Relaxed structures from a DFT study of N on As's site at the As core of the 90° Shockley partial in GaAs (F-43m)

They can include metastable forms and reference structures, such as a clean host or a free molecule. Learned potentials proposed many of the starting structures, and made any amorphous part.

The defect in the dipole's cell (As287Ga288N, charge +2), relaxed in r2SCAN:
576
Lattice="19.6274 -19.6999 0.0151 21.968 19.6999 -0.0305 0 0 16.0337" pbc="T T T"
As 20.435 -16.825 0.024
Ga 22.723 -15.991 0.021
As 15.673 -13.543 0.022
As 22.62 -13.535 0.01
Ga 17.987 -12.717 0.018
As 10.98 -10.274 0.026
As 17.96 -10.253 0.011
Ga 20.277 -9.435 0.003
As 20.315 -6.973 0.001
Ga 15.693 -6.15 0.001
Ga 8.601 -6.14 0.023
As 8.51 -3.674 0.028
As 15.82 -3.687 -0.001
Ga 3.818 -2.878 0.025
As 18.524 -0.421 -0.004
As 38.142 -0.429 0.022
Ga 1.116 0.417 0.028
As 35.453 2.813 0.015
As 7.632 2.895 -0.007
As 21.144 2.875 -0.012
As 14.354 3.006 -0.002
Ga 30.616 3.599 0.038
Ga 37.749 3.696 0.006
Ga 16.645 3.769 -0.009
As 30.609 6.083 0.016
As 16.709 6.204 0.003
As 23.59 6.159 -0.009
Ga 32.945 6.93 0.006
Ga 19.008 7.007 -0.008
Ga 25.927 6.96 -0.006
As 25.955 9.425 -0.002
As 19.023 9.454 0.003
Ga 28.285 10.234 0.012
Ga 14.421 10.265 0.022
Ga 21.326 10.27 -0.006
As 21.282 12.726 -0.002
As 28.254 12.707 0
Ga 16.663 13.536 0.017
Ga 23.589 13.537 -0.005
As 23.478 15.997 -0.008
Ga 18.822 16.819 0.009
As 36.18 -3.723 0.053
Ga 31.766 -2.621 0.093
N 31.764 -0.719 0.078
As 3.473 -0.419 0.074
Ga 35.772 0.344 0.113
Ga 7.897 0.427 0.083
As 14.379 12.708 0.066
Ga 13.897 0.624 0.245
Ga 11.623 0.621 1.342
Ga 31.31 0.199 1.644
As 12.232 -3.584 1.868
As 28.905 -0.517 1.904
Ga 24.347 0.416 1.913
As 10.974 2.945 1.906
Ga 8.705 7.034 1.947
As 16.982 -16.821 2.034
Ga 19.28 -15.99 2.029
As 19.165 -13.534 2.018
As 26.046 -13.493 1.99
Ga 14.465 -12.759 2.026
Ga 21.466 -12.713 2.011
As 14.462 -10.272 2.015
As 21.432 -10.257 2.005
As 28.312 -10.236 1.983
Ga 30.623 -9.462 1.991
Ga 9.819 -9.418 2.034
Ga 16.791 -9.44 2.016
Ga 23.734 -9.431 2
As 16.834 -6.968 2.019
As 23.763 -6.979 1.995
As 30.606 -7.038 1.988
As 9.828 -6.92 2.022
Ga 19.168 -6.154 2.006
Ga 26.07 -6.17 1.985
Ga 12.172 -6.075 1.952
As 5.027 -3.683 2.037
As 19.3 -3.689 2.011
As 26.163 -3.721 1.979
Ga 21.64 -2.858 1.989
Ga 28.477 -2.945 1.96
Ga 14.666 -2.827 1.981
As 21.976 -0.409 1.973
Ga 17.481 0.433 2.013
Ga 39.279 0.421 2.002
As 31.783 2.638 2.007
As 4.241 2.877 2.01
As 17.713 2.886 2
As 24.647 2.865 1.972
Ga 34.192 3.542 2.008
Ga 27.036 3.641 1.97
Ga 20.025 3.71 1.992
Ga 6.492 3.769 1.97
Ga 13.218 3.838 1.977
As 27.099 6.116 1.989
As 34.107 6.05 2.004
As 20.13 6.165 1.997
As 13.272 6.254 2
Ga 29.456 6.9 2.036
Ga 15.575 7.018 2.004
Ga 22.445 6.988 1.994
As 22.477 9.447 2
As 29.47 9.398 2.014
As 15.575 9.455 2.015
Ga 17.871 10.268 2.005
Ga 24.796 10.26 2
As 17.826 12.714 2.01
As 24.765 12.725 2.002
Ga 20.117 13.536 2.003
Ga 27.086 13.549 2.006
As 20.002 15.988 2
Ga 22.288 16.814 1.994
As 21.982 19.274 1.996
Ga 32.847 -6.1 2.056
As 32.778 -3.642 2.114
Ga 7.347 -2.814 2.071
Ga 35.061 -2.801 2.052
As 15.178 -0.404 2.067
As 34.514 -0.431 2.051
Ga 4.64 0.429 2.073
As 7.029 -0.354 2.21
As 11.76 -0.371 3.675
Ga 11.169 -2.773 3.923
As 25.402 -0.428 3.935
Ga 27.743 0.362 3.861
Ga 35.832 0.378 3.898
Ga 9.862 3.821 3.937
As 9.849 6.248 3.944
As 20.438 -16.822 4.035
Ga 22.726 -15.989 4.028
As 15.682 -13.54 4.026
As 22.614 -13.538 4.017
Ga 17.995 -12.717 4.021
Ga 24.904 -12.712 4.008
As 10.98 -10.29 4.03
As 17.968 -10.255 4.016
As 24.864 -10.267 4.003
Ga 27.16 -9.462 3.99
Ga 13.297 -9.41 4.011
Ga 20.283 -9.437 4.009
As 20.323 -6.977 4.006
As 27.161 -7.033 3.993
As 13.318 -6.914 3.99
Ga 29.47 -6.299 3.994
Ga 22.637 -6.15 3.996
Ga 15.671 -6.121 4.019
Ga 8.673 -6.033 4.032
As 29.478 -3.896 3.972
As 22.76 -3.694 3.991
As 36.216 -3.725 4.015
As 15.77 -3.647 4.03
As 8.693 -3.516 4.038
Ga 3.793 -2.89 4.031
Ga 18.151 -2.851 4.008
Ga 25.083 -2.873 3.976
As 3.457 -0.429 4.031
As 38.191 -0.419 4.006
Ga 1.129 0.423 4.02
Ga 20.865 0.426 3.998
As 28.177 2.79 3.99
As 35.446 2.834 4.022
As 14.292 2.89 3.965
As 21.155 2.877 3.993
As 7.579 2.999 3.995
Ga 16.588 3.71 3.998
Ga 23.499 3.699 3.976
Ga 37.75 3.7 4.002
As 30.627 5.984 4.03
As 16.683 6.164 4.006
As 23.601 6.162 3.992
Ga 32.941 6.907 4.007
Ga 12.142 7.046 3.998
Ga 18.987 6.98 3.999
Ga 25.94 6.969 3.988
As 19.012 9.432 4.004
As 25.976 9.443 3.998
As 12.129 9.47 3.998
Ga 14.425 10.278 4.005
Ga 21.315 10.256 4.004
Ga 28.311 10.272 4.007
As 14.388 12.718 4.012
As 21.274 12.713 4.006
As 28.309 12.763 4.004
Ga 16.677 13.534 4.01
Ga 23.58 13.527 4.004
As 23.459 15.985 4.002
Ga 18.852 16.826 4.003
As 18.504 -0.402 4.059
Ga 14.06 0.425 4.058
Ga 30.632 3.441 4.059
Ga 31.672 -2.929 4.207
Ga 8.053 0.612 4.275
As 31.169 -0.545 4.647
Ga 10.322 0.613 5.356
As 28.913 -0.627 5.75
Ga 24.326 0.428 5.949
As 10.948 2.934 5.917
As 16.968 -16.822 6.045
Ga 19.271 -15.993 6.04
As 19.159 -13.536 6.03
As 26.043 -13.497 6.024
Ga 14.502 -12.715 6.028
Ga 21.462 -12.718 6.024
As 21.427 -10.261 6.017
As 14.48 -10.243 6.013
As 28.31 -10.248 5.996
Ga 30.612 -9.459 6.02
Ga 9.819 -9.423 6.03
Ga 16.807 -9.429 6.017
Ga 23.728 -9.437 6.005
As 16.847 -6.964 6.011
As 23.753 -6.988 6.004
As 30.609 -7.036 6.02
As 9.827 -6.925 6.033
Ga 19.178 -6.151 6.006
Ga 26.061 -6.193 5.996
Ga 12.168 -6.073 6.012
As 5.004 -3.71 6.027
As 19.308 -3.69 6.003
As 26.136 -3.75 5.992
As 12.222 -3.577 6.01
Ga 28.442 -3.016 5.955
Ga 21.648 -2.861 5.992
Ga 35.093 -2.914 6.024
Ga 7.315 -2.837 6.024
As 34.856 -0.457 5.963
As 21.986 -0.413 5.993
Ga 39.306 0.426 6.002
As 4.233 2.885 6.021
As 17.697 2.88 6.007
As 24.634 2.874 5.985
Ga 13.237 3.742 5.972
Ga 20.021 3.7 5.993
Ga 27.007 3.673 5.967
Ga 34.252 3.665 6.036
Ga 6.499 3.765 6.026
As 27.091 6.137 5.994
As 34.157 6.133 6.017
As 13.259 6.185 5.988
As 20.126 6.159 6.004
Ga 29.452 6.906 6.005
Ga 8.708 7.018 5.964
Ga 15.553 7.003 6.001
Ga 22.445 6.977 5.996
As 15.563 9.447 6.008
As 22.474 9.437 6.006
As 29.468 9.401 6.006
Ga 17.867 10.248 6.005
Ga 24.794 10.246 6.002
As 17.829 12.692 6.003
As 24.757 12.711 6.006
Ga 20.117 13.533 6.01
Ga 27.077 13.526 6.003
As 20.008 15.987 6.009
Ga 22.295 16.818 6.01
As 22.019 19.283 6.011
Ga 32.905 -6.245 6.066
As 32.87 -3.825 6.12
Ga 14.631 -2.794 6.055
As 6.778 -0.413 6.106
Ga 4.482 0.429 6.061
Ga 17.328 0.435 6.059
As 31.937 2.768 6.129
As 14.933 -0.339 6.196
Ga 32.574 0.361 6.397
As 10.19 -0.399 7.68
Ga 27.904 0.4 7.84
Ga 10.823 -2.799 7.925
As 25.499 -0.419 7.911
Ga 9.874 3.786 7.933
As 20.436 -16.825 8.048
Ga 22.723 -15.991 8.042
As 15.676 -13.538 8.039
As 22.62 -13.534 8.029
Ga 17.991 -12.714 8.036
Ga 24.901 -12.674 8.018
As 10.98 -10.271 8.042
As 17.962 -10.251 8.028
As 24.875 -10.232 8.012
Ga 13.308 -9.43 8.021
Ga 20.279 -9.433 8.02
Ga 27.18 -9.429 7.999
As 13.348 -6.951 7.997
As 20.316 -6.971 8.017
As 27.202 -6.985 8.003
Ga 29.51 -6.192 8.017
Ga 8.601 -6.141 8.037
Ga 15.693 -6.148 8.018
Ga 22.634 -6.149 8.007
As 36.226 -3.783 8.017
As 8.507 -3.674 8.043
As 15.82 -3.685 8.015
As 22.759 -3.688 8.002
As 29.567 -3.742 8.003
Ga 3.818 -2.882 8.045
Ga 18.179 -2.867 8.01
Ga 25.084 -2.859 7.984
As 18.524 -0.418 8.009
As 38.242 -0.436 8.017
Ga 20.857 0.429 7.98
Ga 35.931 0.375 7.952
As 28.196 2.841 7.958
As 35.449 2.816 8.041
As 7.629 2.89 8.007
As 21.147 2.878 8.001
As 14.353 3.007 8.011
Ga 23.489 3.703 7.988
Ga 37.753 3.702 8.029
Ga 16.641 3.775 8.004
As 30.61 6.081 8.03
As 9.84 6.214 7.964
As 16.702 6.212 8.012
As 23.591 6.16 8.004
Ga 32.945 6.935 8.018
Ga 12.14 6.998 7.99
Ga 19.005 7.006 8.007
Ga 25.931 6.959 8.002
As 12.134 9.422 7.995
As 25.955 9.424 8.011
As 19.019 9.453 8.015
Ga 14.432 10.228 8.028
Ga 28.29 10.222 8.017
Ga 21.324 10.266 8.011
As 21.28 12.722 8.017
As 28.255 12.699 8.012
Ga 16.688 13.481 8.012
Ga 23.588 13.534 8.014
As 23.477 15.994 8.016
Ga 18.851 16.8 8.018
As 3.476 -0.422 8.105
Ga 1.128 0.419 8.075
Ga 7.896 0.421 8.095
Ga 30.61 3.595 8.06
As 14.402 12.659 8.062
Ga 31.884 -3.01 8.187
Ga 13.899 0.623 8.263
As 32.45 -0.634 8.708
Ga 11.626 0.621 9.349
As 34.706 -0.617 9.826
As 12.23 -3.58 9.885
As 28.768 -0.478 9.916
Ga 24.324 0.425 9.921
As 10.972 2.94 9.921
As 19.162 -13.536 10.038
As 26.042 -13.501 10.008
Ga 14.461 -12.759 10.043
Ga 21.464 -12.714 10.03
As 14.46 -10.273 10.033
As 21.431 -10.258 10.022
As 28.304 -10.254 10.001
Ga 30.614 -9.498 10.008
Ga 9.819 -9.416 10.05
Ga 16.79 -9.442 10.033
Ga 23.732 -9.431 10.017
As 30.603 -7.079 10.009
As 16.832 -6.969 10.036
As 23.762 -6.979 10.011
As 9.828 -6.918 10.038
Ga 19.166 -6.154 10.021
Ga 26.069 -6.17 10.001
Ga 12.172 -6.072 9.97
As 19.296 -3.69 10.025
As 26.161 -3.717 9.992
Ga 35.102 -3.032 10.04
Ga 21.635 -2.857 10
Ga 28.472 -2.934 10
Ga 14.666 -2.824 9.999
As 21.963 -0.408 9.985
Ga 17.485 0.438 10.03
Ga 39.259 0.423 10.046
As 4.241 2.873 10.03
As 17.712 2.892 10.013
As 24.642 2.87 9.987
Ga 34.152 3.55 10.036
Ga 20.027 3.712 10.007
Ga 27.027 3.654 9.99
Ga 6.492 3.762 9.986
Ga 13.217 3.834 9.992
As 27.095 6.125 10.006
As 34.098 6.056 10.02
As 13.271 6.249 10.017
As 20.128 6.168 10.014
Ga 29.451 6.907 10.049
Ga 8.7 7.019 9.963
Ga 15.575 7.011 10.024
Ga 22.446 6.986 10.009
As 15.575 9.446 10.041
As 22.475 9.445 10.018
As 29.469 9.403 10.03
Ga 17.871 10.257 10.025
Ga 24.796 10.257 10.016
As 17.827 12.701 10.034
As 24.763 12.722 10.02
Ga 20.116 13.529 10.025
Ga 27.086 13.543 10.02
As 20.002 15.982 10.027
Ga 22.286 16.811 10.02
As 21.966 19.271 10.034
As 16.978 -16.823 10.057
Ga 19.279 -15.99 10.052
Ga 32.892 -6.299 10.114
As 5.026 -3.688 10.056
Ga 7.345 -2.819 10.088
As 15.18 -0.402 10.084
Ga 4.639 0.426 10.101
As 31.705 2.76 10.128
As 32.851 -3.882 10.212
As 7.03 -0.358 10.227
Ga 31.022 0.383 10.391
As 11.753 -0.369 11.694
Ga 11.165 -2.773 11.941
Ga 27.639 0.389 11.886
Ga 22.725 -15.99 12.046
As 15.665 -13.557 12.044
As 22.611 -13.541 12.035
Ga 17.983 -12.728 12.04
Ga 24.9 -12.717 12.025
As 10.979 -10.285 12.049
As 17.961 -10.266 12.033
As 24.858 -10.273 12.02
Ga 27.154 -9.473 12.007
Ga 13.297 -9.409 12.029
Ga 20.276 -9.444 12.026
As 20.316 -6.983 12.021
As 27.149 -7.045 12.008
As 13.319 -6.913 12.007
Ga 29.46 -6.329 12.008
Ga 22.63 -6.154 12.011
Ga 15.671 -6.121 12.037
Ga 8.674 -6.035 12.049
As 29.449 -3.926 11.99
As 22.747 -3.698 12.004
As 15.77 -3.648 12.047
Ga 18.151 -2.85 12.025
Ga 25.064 -2.876 11.988
As 25.333 -0.425 11.965
As 38.046 -0.432 11.991
Ga 20.866 0.427 12.019
Ga 35.631 0.39 12.016
As 28.151 2.81 12.021
As 35.401 2.839 12.038
As 14.293 2.892 11.983
As 21.154 2.877 12.009
As 7.584 2.996 12.012
Ga 16.59 3.711 12.015
Ga 23.497 3.699 11.997
Ga 37.736 3.682 12.02
Ga 9.865 3.818 11.953
As 9.848 6.243 11.963
As 16.683 6.164 12.029
As 23.6 6.161 12.009
Ga 32.937 6.915 12.034
Ga 12.141 7.035 12.017
Ga 18.987 6.982 12.02
Ga 25.938 6.97 12.011
As 19.009 9.435 12.031
As 25.974 9.443 12.016
As 12.129 9.455 12.019
Ga 21.314 10.256 12.023
Ga 28.308 10.275 12.024
As 21.27 12.712 12.03
As 28.309 12.764 12.02
Ga 16.678 13.503 12.046
Ga 23.577 13.526 12.023
As 23.456 15.984 12.026
Ga 18.837 16.82 12.026
As 20.439 -16.827 12.054
As 36.218 -3.754 12.076
As 8.693 -3.519 12.054
Ga 3.79 -2.893 12.051
As 3.447 -0.433 12.056
As 18.505 -0.401 12.075
Ga 1.112 0.417 12.053
Ga 14.061 0.428 12.075
As 30.601 6.053 12.085
Ga 14.433 10.234 12.056
As 14.403 12.661 12.105
Ga 31.666 -3.041 12.195
Ga 30.589 3.55 12.159
Ga 8.053 0.61 12.285
As 31.133 -0.648 12.658
Ga 10.336 0.617 13.392
As 28.849 -0.642 13.724
As 10.95 2.939 13.938
As 19.152 -13.545 14.047
As 26.045 -13.498 14.04
Ga 14.485 -12.735 14.048
Ga 21.456 -12.724 14.04
As 14.472 -10.257 14.03
As 21.421 -10.267 14.034
As 28.308 -10.249 14.013
Ga 30.612 -9.463 14.036
Ga 16.8 -9.439 14.034
Ga 23.722 -9.443 14.021
As 16.843 -6.972 14.028
As 23.744 -6.994 14.019
As 30.598 -7.042 14.038
Ga 19.175 -6.156 14.023
Ga 26.049 -6.2 14.011
Ga 12.169 -6.073 14.03
As 26.108 -3.758 14
As 5.007 -3.711 14.044
As 19.304 -3.695 14.019
As 12.223 -3.576 14.026
Ga 28.412 -3.04 13.978
Ga 21.644 -2.864 14.013
Ga 7.319 -2.841 14.041
As 21.975 -0.416 14.02
Ga 24.308 0.43 13.999
Ga 39.192 0.409 14.018
As 4.238 2.886 14.036
As 17.698 2.878 14.025
As 24.623 2.875 14.011
Ga 13.241 3.744 13.992
Ga 20.022 3.699 14.012
Ga 26.993 3.673 14.008
Ga 6.502 3.764 14.044
As 27.084 6.139 14.022
As 34.136 6.103 14.036
As 13.26 6.186 14.01
As 20.127 6.157 14.022
Ga 8.708 7.018 13.982
Ga 15.558 6.994 14.033
Ga 22.445 6.977 14.015
As 22.475 9.436 14.024
As 29.46 9.427 14.036
Ga 24.795 10.247 14.022
Ga 17.865 10.257 14.036
As 24.758 12.71 14.023
Ga 20.109 13.54 14.032
Ga 27.077 13.527 14.02
As 19.992 15.998 14.037
Ga 22.28 16.823 14.029
As 21.947 19.282 14.019
As 16.957 -16.83 14.057
Ga 19.264 -16.002 14.053
Ga 9.82 -9.42 14.051
As 9.828 -6.922 14.051
Ga 32.873 -6.204 14.113
Ga 35.057 -2.915 14.067
Ga 14.632 -2.795 14.072
As 34.715 -0.478 14.088
As 6.791 -0.416 14.125
Ga 4.49 0.432 14.07
Ga 17.331 0.433 14.076
Ga 34.192 3.623 14.078
Ga 29.432 6.946 14.053
As 15.569 9.435 14.058
As 17.821 12.705 14.052
As 32.815 -3.767 14.19
As 14.932 -0.339 14.214
As 31.891 2.68 14.17
Ga 32.373 0.193 14.58
As 10.189 -0.401 15.708
Ga 10.826 -2.802 15.943
As 25.516 -0.427 15.936
Ga 27.943 0.365 15.895
Ga 24.901 -12.674 16.033
As 24.874 -10.233 16.027
Ga 13.307 -9.434 16.037
Ga 27.178 -9.425 16.014
As 13.349 -6.954 16.013
As 27.194 -6.984 16.017
Ga 22.633 -6.151 16.025
Ga 29.498 -6.178 16.027
As 22.757 -3.69 16.022
As 29.566 -3.744 15.997
Ga 18.18 -2.87 16.029
Ga 25.083 -2.864 16.008
Ga 20.855 0.426 16.008
As 28.204 2.821 15.979
Ga 23.485 3.703 16.015
Ga 9.876 3.793 15.955
As 9.843 6.222 15.982
Ga 12.142 7.008 16.01
As 12.133 9.435 16.015
